Formula  Symmetry  System  Method  Remark  Result
Co₄Fe  I4/mmm, #139  +2% uniaxial strain along [100], other dimensions held  MEAM (force field)  -  E(ε) − E(0) 4.403 meV per atom; tension-positive uniaxial stress 5.933 GPa
Ti3SiO8  C2/m  -2% biaxial strain in the (001) plane  PET-OMat-S+D3(BJ) (machine-learned potential)  -  E(ε) − E(0) 9.101 meV per atom; average in-plane stress (tensile positive) -7.177 GPa
NaCl-type SnSe  -  -1.5% uniaxial strain along [001]  GGA-PBEsol  -  E(ε) − E(0) 3.051 meV per atom; tension-positive uniaxial stress -2.399 GPa
Au₂K₃Rb₃O₂  P-4m2, #115  +1.2% uniaxial strain along [110]  SevenNet-l3i5 (machine-learned potential)  -  E(ε) − E(0) 0.334 meV per atom; tension-positive uniaxial stress 0.274 GPa
CuAl  P4/mmm, #123  +1.5% biaxial strain in the (001) plane  GGA-PBEsol  doubtful  E(ε) − E(0) 2.664 meV per atom
SnTaSe₄  P2/m, #10  +4.5% uniaxial strain along [001], other dimensions held  LDA  doubtful: it includes the strain energy of another functional's geometry  E(ε) − E(0) 22.22 meV per atom
Ti₃Lu₄O₁₂  R-3, #148  -3% biaxial strain in the (0001) plane  r²SCAN  -  E(ε) − E(0) 28.06 meV per atom; average in-plane stress (tensile positive) -13.42 GPa
FeCoPtNi  Pmmm  +2% biaxial strain in the (001) plane  EAM (force field)  -  E(ε) − E(0) 2.906 meV per atom; average in-plane stress (tensile positive) 1.759 GPa
Bi₂SrO₆  P-31m, #162  +1.5% uniaxial strain along [0001]  BLYP  -  E(ε) − E(0) 0.627 meV per atom; tension-positive uniaxial stress 0.797 GPa
BaSe₃  P-42₁m, #113  +0.75% biaxial strain in the (001) plane  vdW-DF-cx  -  E(ε) − E(0) 0.763 meV per atom; average in-plane stress (tensile positive) 0.591 GPa
NaLaZr2O6  Imm2  +1.8% shear strain between [010] and [001]  SevenNet-l3i5 (machine-learned potential)  -  E(ε) − E(0) 0.874 meV per atom; shear component of the stress tensor 1.116 GPa
MoNbSe₃S  P3m1, #156  -3% biaxial strain in the (0001) plane  GGA-PBEsol  doubtful: it includes the strain energy of another functional's geometry  E(ε) − E(0) 22.42 meV per atom
TaLaO₄  Cmc2₁, #36  +3% biaxial strain in the (001) plane, other dimensions held  GGA-PBE  -  E(ε) − E(0) 20.21 meV per atom; average in-plane stress (tensile positive) 7.386 GPa
zinc-blende ZnS  F-43m, #216  +3% shear strain between [110] and [001]  MACE-MPA-0 (machine-learned potential)  -  E(ε) − E(0) 2.661 meV per atom; shear component of the stress tensor 1.409 GPa
Pb₃SSe₂  Immm, #71  -1.2% biaxial strain in the (001) plane  GGA-PBE  -  E(ε) − E(0) 2.482 meV per atom; average in-plane stress (tensile positive) -1.161 GPa
Ba₂CsAsBr₂  P-6m2, #187  +0.75% biaxial strain in the (0001) plane  PET-OMAD-S+D3(BJ) (machine-learned potential)  -  E(ε) − E(0) 0.721 meV per atom; average in-plane stress (tensile positive) 0.401 GPa